Computed values

r2SCAN+rVV10 gives a free-standing (101) film of 8 cation layers cut from polar orthorhombic (Pca21) HfO2 (polar axis c, at +3% biaxial strain, with 1 × (OH⁻ added on the positive face and H⁺ added on the negative face) per 39 Å² cell) (remark: not checked against measurements; the bare film is only metastable) an E_ads per charge pair put on the faces of the bare film by taking up H2O (negative if favourable) of -2.904 eV.
one-shot HSE06 on r2SCAN+rVV10 orbitals and geometries predicts that a freestanding ZrO2 membrane with (101) faces and 6 cation layers, derived from the polar oIII polymorph (Pca2_1) (spontaneous polarization along c, positive termination takes up 1 OH⁻ and negative termination 1 H⁺, both per 37 Å²) (remark: not checked against measurements; the bare film is only metastable) has an E_ads per charge pair put on the faces of the bare film by taking up H2O (negative if favourable) of -2.477 eV.